DFT results

AlIn2MnSe6 (space group C2/c) by r2SCAN+rVV10 -> theoretical band gap Eg 0.0 eV
Ba2P2Zn (space group Ibam) by GW (G0W0@r2SCAN) -> theoretical band gap Eg 1.4 eV
PdRuSb2Zr2 (space group I-42d) by DFT-HSE06 -> theoretical band gap Eg 1.2 eV
Rb2CaMnCl6 (space group Fm-3m) by DFT-HSE06 -> theoretical band gap Eg 5.7 eV
CdHfO8P2 (space group C2/m) by DFT-HSE06 -> theoretical band gap Eg 5.6 eV
Ni9O10Zn (space group P-1) by DFT-HSE06 -> theoretical band gap Eg 4.1 eV
α-tin tungstate by DFT-HSE06 -> theoretical band gap Eg 2.1 eV; vs observed: band gap 1.7 eV (α, approximate)
Cs3O4Pt (space group I4/mmm) by DFT-HSE06 -> theoretical band gap Eg 2.1 eV
Co3V(PO4)4 (space group Pm) by DFT-HSE06 -> theoretical band gap Eg 1.4 eV
ordered TlI0.25Br0.75 (space group Cmmm) by r2SCAN+rVV10 -> theoretical band gap Eg 2.1 eV
NbNiPd (space group Cmcm) by DFT-r2SCAN -> theoretical band gap Eg 0.0 eV
AgPuRbSe3 (space group Cmcm) by DFT-HSE06 -> theoretical band gap Eg 0.9 eV
Co3CuKO8 (space group C2/m) by DFT-HSE06 -> theoretical band gap Eg 2.3 eV
C6H16AuBF4N4 (space group C2/c) by DFT-HSE06 -> theoretical band gap Eg 2.9 eV
ordered Zr0.5Ti0.5Al2 (space group F-43m) by DFT-r2SCAN -> theoretical band gap Eg 0.0 eV
NaPaTe2 (space group R-3m) by DFT-HSE06 -> theoretical band gap Eg 0.0 eV